Simulation summary

DFT-PBEsol predicts that the band of the symmetric Si-Cl stretch of Cl bonded to Si (mixed with the motion of the slab's own bonds; skeletal bend at Si bonded to three Cl and O; one mode per cell) at the reacting site after the step O-H* + SiCl4 → O-SiCl3* + HCl on SiO2 (amorphous, surface OH: 4.1 nm⁻²) (cell covering 1.5 square nanometres) (remark: one small patch, and a learned potential made the glass; the product may have lower forms) has a mean length of the stretching bonds of 2.036 Å.
DFT-PBEsol gives the band of the Si-Cl stretch of Cl bonded to Si (one mode per cell) at the reacting site after the step SiH2Cl2(g) → SiH2Cl* + Cl* (at neighbouring atoms of two dimers in one row (bare Ge and bare Ge)) on Si(001)-2×1 with adsorbed H on all spectator sites (cell covering 2.4 square nanometres) (remark: the product may have lower forms) a mean length of the stretching bonds of 2.057 Å.